Calculated properties

compound & symmetry & case & method & remark & result & expt. \\
\hline
Cs4BaSrCd2As4 & I-42m & - & PET-OMAD-S+D3(BJ) (machine-learned potential) & - & cell volume per atom 33.0 Å³/atom & - \\
WMoS₃Se & - & Br at the Se position in a sheet, 1 out of 6 & TM & doubtful: it includes the strain energy of another functional's geometry & substitution energy 1.38 eV & - \\
L12 Pt₃In & Pm3̄m & (111)-oriented surface, 9.2 Å thick film & HSE06 & - & theoretical energy band gap 0.00 eV & bulk Pt3In (Cu3Au type, Pm-3m): band gap 0 eV (a metal, no gap) \\
ZrNi₅As & P4/mmm & - & vdW-DF-cx & - & electronic density of states near the Fermi level (within about 0.4 eV) 0.435 states/eV per atom & - \\